At the r²SCAN+rVV10 level, tetragonal Ca5Ga4Ge in P4/mmm shows a formation energy per atom of -0.50 eV/atom. At the MACE-MPA-0 (machine-learned potential) level, trigonal Ti2TaV3C4 in P-3m1 shows a formation energy per atom of -0.49 eV/atom. At the PET-OMat-S (machine-learned potential) level, cubic CrMn2Fe in Fm-3m shows a formation energy per atom of 0.01 eV/atom. At the SOGGA level, HgSnGePAs in Pm shows a formation energy per atom of 0.02 eV/atom. At the SevenNet-0 (machine-learned potential) level, monoclinic Co3Ag2Cu in C2/m (remark: doubtful: it relaxed to a cell whose proportions differ from the given one's by over 8%) shows a formation energy per atom of 0.21 eV/atom. According to DFT (LDA), tetragonal BaNi3Si in P4/nmm (remark: doubtful: it includes the strain energy of another functional's geometry) has a formation energy per atom of -0.17 eV/atom. At the DFT (LDA) level, trigonal NaLiVF6 in P312 shows a formation energy per atom of -3.31 eV/atom. According to DFT-HSE06, Ge3C4 in C2/m (remark: doubtful: it includes the strain energy of another functional's geometry) has a formation energy per atom of 0.60 eV/atom. At the DFT-r2SCAN level, rhombohedral CaLa2MnO6 in R-3 shows a formation energy per atom of -3.18 eV/atom. According to rSCAN, CuSn2 in Fm-3m has a formation energy per atom of 0.10 eV/atom. At the PET-OMat-S (machine-learned potential) level, Ru2Co3PtAl6 in P4/mmm shows a formation energy per atom of -0.67 eV/atom. At the DFT-r2SCAN level, orthorhombic Hf2NbB4 in Immm shows a formation energy per atom of -0.86 eV/atom. At the PET-MAD-S 1.6 (machine-learned potential) level, orthorhombic SrGaF5 in Immm shows a formation energy per atom of -3.48 eV/atom. According to vdW-DF-cx, monoclinic CoPtPd2Si4 in Pm (remark: doubtful: it includes the strain energy of another functional's geometry) has a formation energy per atom of -0.61 eV/atom. According to RPA@r²SCAN, Nb2CuCS2 in P3m1 has a formation energy per atom of -0.89 eV/atom. At the PBE+U level, monoclinic V4CdO10 in C2/m shows a formation energy per atom of -2.23 eV/atom. At the PET-OMAD-S (machine-learned potential) level, SrRh6Sn3P in P-6m2 shows a formation energy per atom of -0.62 eV/atom. According to optPBE-vdW, Ag2Au3In in C2 has a formation energy per atom of -0.09 eV/atom. According to DFT-r2SCAN, cubic LiAu2Al in Fm-3m has a formation energy per atom of -0.57 eV/atom. According to DFT-PBEsol, Mo2Ru7Co in P3m1 has a formation energy per atom of 0.06 eV/atom. According to MACE-MPA-0 (machine-learned potential), monoclinic Sn3Ge5S8 in Cm (Cm order with 25% unlike pairs) has a formation energy per atom of -0.28 eV/atom. According to DFT-HSE06, tetragonal Nb2MnAu9 in P4/mmm (remark: doubtful) has a formation energy per atom of 0.05 eV/atom. At the PET-OMat-S (machine-learned potential) level, orthorhombic MnFe2Ge3 in Cmmm shows a formation energy per atom of -0.17 eV/atom. According to DFT-r2SCAN, hexagonal TaW4ZrN6 in P-6m2 has a formation energy per atom of -0.64 eV/atom. According to DFT-PBEsol, rhombohedral HgCd6S7 in R3m has a formation energy per atom of -0.56 eV/atom. According to BLYP, NiPd2In3 in P3m1 (remark: doubtful: it includes the strain energy of another functional's geometry) has a formation energy per atom of 0.08 eV/atom. According to DFT-PBEsol, orthorhombic Pt3Co3Al2 in Pmmm has a formation energy per atom of -0.47 eV/atom. At the DFT (LDA) level, monoclinic NiAgGe2 in P21/m (remark: doubtful: it includes the strain energy of another functional's geometry) shows a formation energy per atom of 0.02 eV/atom. According to r²SCAN+D3(BJ), Ti2Br5F in Amm2 has a formation energy per atom of -1.91 eV/atom. At the RPA@PBEsol level, tetragonal CaCoNiSi2 in I-4m2 (remark: doubtful: it includes the strain energy of another functional's geometry) shows a formation energy per atom of -0.51 eV/atom. At the DFT-HSE06 level, tetragonal Ca2NbO4 in I4/mmm shows a formation energy per atom of -2.79 eV/atom. According to SevenNet-0 (machine-learned potential), orthorhombic Ag2ZnGeS2Se2 in Fmm2 has a formation energy per atom of -0.35 eV/atom.